{"formula": "β-ruthenium tetraphosphide", "sg": "P-1", "xc": "MGGAC", "median optical transition energy [eV]": 4.909}
{"formula": "triclinic ordered Sn0.1Ge0.2Si0.7", "sg": "P1", "case": "neutral point defect v_{Si} (site 2 of 7), cell size N_atoms = 30", "xc": "HSE06", "remark": "doubtful: the moment doesn't fit the electron count, so bands are partly filled on this k-mesh", "calculated energy separation between the highest filled and lowest empty states [eV]": 0.000, "net μ_spin per cell [μ_B]": 1, "largest local magnetic moment (spin contribution) [μ_B]": 0.195}